Computed values

* SiMe3(OEt) adsorbed on TiN(111), with a full layer of O in the places of the next N, molecular adsorption, coverage 1.08 nm⁻²: vdW-DF2 (remark: an idealized termination; a bond of the surface opens) closest bonding distance of adsorbate O to surface Ti 2.06 Å
* CO on clean C54-TiSi2(001), molecular adsorption, coverage 0.64 nm⁻²: RPBE (remark: the thin slab distorts; the surface is metastable, as it has a lower form) closest bonding distance of adsorbate O to surface Ti 2.00 Å